Computed values

Task: estimate the Boltzmann equation in r2SCAN+rVV10 result for Zn2BeO3 (Cmc21) (temperature: 300).
Answer: mean phonon thermal conductivity κ<sub>ph</sub> at room temperature calculated using r2SCAN with van der Waals corrections 20.6 W/m-K, lattice thermal conductivity along the least conductive direction at room temperature (BTE, r2SCAN) 18.49 W/m-K, ratio of largest to smallest principal lattice thermal conductivity at room temperature from the phonon Boltzmann equation at the r²SCAN level 1.20, mean phonon Γ/ω at room temperature (r2SCAN BTE) 0.92 % and proportion of κ<sub>L</sub> due to wave-like phonon tunnelling at room temperature (Boltzmann equation, r2SCAN) 1.13 %

Task: estimate the Boltzmann equation in r2SCAN+rVV10 result for MnSb2Se4 (C2/m) (remark: without scattering by spins).
Answer: mean phonon thermal conductivity κ<sub>ph</sub> at room temperature calculated using r2SCAN with van der Waals corrections 1.35 W/m-K

Q: What does Boltzmann equation in r2SCAN+rVV10 give for AgCdInSe3 (I-42d) (temperature: 300)?
A: The mean phonon thermal conductivity κ<sub>ph</sub> at room temperature calculated using r2SCAN with van der Waals corrections is 0.801 W/m-K, the lattice thermal conductivity along the least conductive direction at room temperature (BTE, r2SCAN) is 0.79 W/m-K, the ratio of largest to smallest principal lattice thermal conductivity at room temperature from the phonon Boltzmann equation at the r²SCAN level is 1.03 and the mean phonon Γ/ω at room temperature (r2SCAN BTE) is 4.53 %.

Q: What does Boltzmann equation in r2SCAN+rVV10 give for tetragonal Mg<sub>3</sub>ZnTe<sub>4</sub> (I-42m) (temperature: 300)?
A: The mean phonon thermal conductivity κ<sub>ph</sub> at room temperature calculated using r2SCAN with van der Waals corrections is 11.09 W/m-K, the lattice thermal conductivity along the least conductive direction at room temperature (BTE, r2SCAN) is 10.94 W/m-K, the ratio of largest to smallest principal lattice thermal conductivity at room temperature from the phonon Boltzmann equation at the r²SCAN level is 1.02, the mean phonon Γ/ω at room temperature (r2SCAN BTE) is 0.96 % and the proportion of κ<sub>L</sub> due to wave-like phonon tunnelling at room temperature (Boltzmann equation, r2SCAN) is 0.86 %.

Q: What does Boltzmann equation in r2SCAN+rVV10 give for CaAs2P (P-1) (temperature: 300) (remark: without scattering by electrons)?
A: The mean phonon thermal conductivity κ<sub>ph</sub> at room temperature calculated using r2SCAN with van der Waals corrections is 3.4 W/m-K, the lattice thermal conductivity along the least conductive direction at room temperature (BTE, r2SCAN) is 2.49 W/m-K and the ratio of largest to smallest principal lattice thermal conductivity at room temperature from the phonon Boltzmann equation at the r²SCAN level is 1.64.